v2-sregTM gives K3MoSe4 (#217) (constrained to the K3MoS4 lattice) a net magnetic moment μ of 0.12 Bohr magnetons per atom.
DFT (PBEsol) predicts that Rh4NiCu (#156) has a mean atomic volume of 12.9 Å³ per atom.
DFT (PBEsol) gives Sb2S2Se (#71) a reflectance (589 nm) of 60.77 %, an index of refraction n for 589 nm light of 4.459, an imaginary part of the refractive index at 589 nm of 3.957, an index of refraction n for 193 nm light of 1.016 and an imaginary part of the refractive index at 193 nm of 1.344.
r²SCANh gives SbNO (#24) (-4.5% strain along [001], no Poisson relaxation) a calculated band gap Eg of 2.39 eV.
B3LYP predicts that MgKCl3 (#148) has a calculated direct gap Eg,dir of 6.989 eV.
r2SCAN meta-GGA gives Ti3CrTe6 (#148) an isotropic aggregate VS of 2.166 km s⁻¹ and a Debye temperature from elastic constants of 240.3 K.
PBEsol+D3(BJ) gives a two-dimensional structure of BiSbTe3 an electron affinity χ of 4.36 eV.
r2SCAN meta-GGA predicts that CrFePt6 (#123) ((110) biaxial strain, ε = -0.8%) has an a-axis length of 5.510 Å, a lattice constant c of 3.873 Å, a volumetric mass density of 18.05 g cm⁻³, a mean NN distance of 2.734 Å, a minimum first-shell distance around Pt of 2.731 Å and a largest Pt–ligand distance in the first coordination shell of 2.772 Å.
EAM (force field) gives Pd4Au5 (I4/mmm) a modulus of rigidity (Hill average) of 35.41 GPa, a VRH Young's modulus of 99.53 GPa, a second-order elastic constant C11 of 235.4 GPa, a second-order elastic constant C12 of 128.3 GPa, a second-order elastic constant C13 of 162.1 GPa and a second-order elastic constant C33 of 201.2 GPa.
r2SCAN meta-GGA predicts that Cs4CdZnGe2 (#12) (constrained to the Cs4CdZnPb2 lattice) has an effective mass of electrons of 0.20 m_e.
r2SCAN meta-GGA gives Ta4V5 (I4/mmm) an electronic density of states near the Fermi level (within about 0.2 eV) of 1.510 states/eV per atom, a modulus of rigidity (Hill average) of 41.28 GPa, a VRH Young's modulus of 115.7 GPa, a second-order elastic constant C11 of 269.8 GPa, a second-order elastic constant C12 of 157.6 GPa and a second-order elastic constant C13 of 155.0 GPa.
PBEsol+DMFT gives IrCo3Ni (#44) ((010) biaxial strain, ε = -1%) a largest persistent d-electron local moment in the paramagnet of 0.809 Bohr magnetons, a maximum equal-time d-shell moment of 1.620 Bohr magnetons and a m*/m_band of 1.925.
r²SCAN+D4 predicts that Al2SeSCl2 (#6) (uniaxially strained by -1.2% along [010]) has a strong optical absorption onset E_onset at 10 μm⁻¹ of 5.010 eV, a reflectance (589 nm) of 12.15 %, an index of refraction n for 589 nm light of 2.070, an imaginary part of the refractive index at 589 nm of 0.000, an index of refraction n for 193 nm light of 2.759 and an imaginary part of the refractive index at 193 nm of 1.578.
QSGW gives B4P3As (#121) (uniaxially strained by -2% along [001]) a calculated direct gap Eg,dir of 1.857 eV.
rev-vdW-DF2 predicts that Li2TiBr6 (#162) has a directionally averaged hole effective mass (harmonic mean) of 0.834 m_e, a modulus of rigidity (Hill average) of 9.87 GPa, a VRH Young's modulus of 24.72 GPa, a second-order elastic constant C11 of 43.89 GPa and a second-order elastic constant C12 of 12.52 GPa.
HSE06+D3 predicts that Ga3AlSe3S (P3m1) (+1.5% biaxial strain in the (0001) plane) has an out-of-plane strain normal to (0001) of -0.753 %.
r2SCAN meta-GGA predicts that Mo5Ru (P4/mmm) has a formation energy per atom of 0.11 eV atom⁻¹.
HSE12 predicts that Co3CuAl4 (P3m1) has an electronic density of states near the Fermi level (within about 0.2 eV) of 0.215 states/eV per atom, a spin polarisation in the vicinity of the Fermi level of 26.93 % and a maximum local spin moment of 2.159 Bohr magnetons.
MS1 predicts that Hf3C2 (#127) (remark: doubtful) has an electronic density of states near the Fermi level (within about 0.2 eV) of 0.574 states/eV per atom.
DFT-LDA gives Hf4CO (#109) a calculated band gap Eg of 0.00 eV.
DFT-LDA gives Hf3Zr3CoBi2 (#189) ((0001) biaxial strain, ε = +1%) a calculated band gap Eg of 0.00 eV.
r2SCAN meta-GGA predicts that TiNb2 (P63/mmc) has a mean atomic volume of 18.5 Å³ per atom.
DFT (PBEsol) predicts that Pu2Rh2In (#127) has a net magnetic moment μ of 1.96 Bohr magnetons per atom.
HSE06 hybrid DFT gives Lu2C2N4O (#15) an a-axis length of 12.64 Å, a b lattice parameter of 5.783 Å, a lattice constant c of 5.764 Å, a volumetric mass density of 7.240 g cm⁻³, a mean NN distance of 1.564 Å and a β (conventional cell) of 103.9 deg.